Crystal; Functional; Contact potential [eV]
TaN (11-20) [P-62m]/V3B2 (100); r²SCAN+rVV10; 0.84